Within r²SCAN, cubic TaInRa2O6 (Fm-3m) is found to have a volume per atom of 14.8 A^3/atom.

Within r²SCAN, tetragonal Co2RaN2 (I4/mcm) is found to have an intraband plasma frequency of 1.91 eV, a v_F,rms of 3.32 ×10⁵ m/s, a ρ·λ of 50.2 ×10⁻¹⁶ Ω m², a minimum plasma frequency of 0.71 eV, a Drude plasma energy (maximum over directions) of 2.28 eV and a ρ_0λ along the best axis of 37.2 ×10⁻¹⁶ Ω m².

Within r²SCAN, tetragonal PtRh2Nb3 (P4/mmm) is found to have a width of the hyperbolic frequency range of 0.00 eV and a ⟨ε_2^inter⟩ (800–2500 nm) of 32.

Within r2SCAN+U, trigonal MoBaNaF6 (P312) is found to have an E_VBM − E_VBM(opposite spin) of 3.18 eV and a fully spin-polarised energy range at the bottom of the conduction band of 0.23 eV.

Within r²SCAN, Na3Ga3Te2O12 (Ia-3d) is found to have a magnitude of C_Q(O) of 7.97 MHz and a highest O NQR frequency of 2.31 MHz.

RbGaPaBr6 (P-31c) was studied in r2SCAN+rVV10, where its E_hull equals 61 meV atom⁻¹, its cohesive energy equals 3.68 eV per atom, its density ρ equals 4.10 g/cm^3 and its formation energy per atom including spin-orbit coupling equals -1.497 eV per atom.

monoclinic Pt5Rh7 (C2/m) was studied in r²SCAN, where its volume per atom equals 14.4 A^3/atom.

trigonal NbNpBaO6 (P-31c) was studied in r²SCAN, where its volume per atom equals 16.8 A^3/atom.

Within r²SCAN, hexagonal SnHf4C3 (P6_3/mmc) (remark: metallic, and in good metals electrons carry most of the heat) is found to have a Pugh ratio (K/G) of 1.39, a v_l of 5.46 km s⁻¹, a transverse wave speed c_T of 3.31 km s⁻¹, a mean sound velocity v_m of 3.66 km s⁻¹, a Debye temperature of 442 K and a theoretical minimum κ_L of 1.1 W/mK.

Within r²SCAN, hexagonal SnMn3 (P6_3/mmc) is found to have a real permittivity ε′ at 633 nm of -1.6 and an absorptive part ε_2 of the complex permittivity for 633 nm light of 19.

Within r²SCAN, orthorhombic NiNaRbP2 (Cmcm) is found to have a c-axis hole mass m_h,c of 0.36 m₀, an effective hole mass parallel to b of 5.6 m₀ and an a-axis hole effective mass of 12 m₀.

orthorhombic GaZn2Cu8 (Immm) was studied in r²SCAN, where its Cu 3d PDOS per atom integrated over occupied states equals 9.8, its occupied Cu 3d band center relative to the Fermi level equals -3.26 eV, its Zn 3d PDOS per atom integrated over occupied states equals 10, its occupied Zn 3d band center relative to the Fermi level equals -7.48 eV, its Ga 4s PDOS per atom integrated over occupied states equals 1.4 and its occupied Ga 4s band center relative to the Fermi level equals -7.23 eV.